According to TM, a barium substitutional on lanthanum (Ba_La) in β-LaYbS3 (1 out of 6) has a density of states within about 0.4 eV of the Fermi energy of 0.337 states/eV per atom.
At the PBEsol level, NbNi2Al(110) in P4/mmm (5.9 Å thick film) shows an E_surf of 2.21 J/m2.
At the PBEsol level, CaZnAs in C2/m shows an orientationally averaged effective hole mass (harmonic average) of 0.650 m_e, a Hill shear modulus of 27.00 GPa, a VRH-averaged elastic modulus E of 69.79 GPa, a Poisson's ratio from the Hill-averaged bulk and shear moduli of 0.293 and a longitudinal wave speed cL in a polycrystal of 4.509 km s⁻¹.
At the PBEsol level, Ba6Pt2Au(10-10) in P-31m (6.8 Å thick film) shows an E_surf of 0.56 J/m2.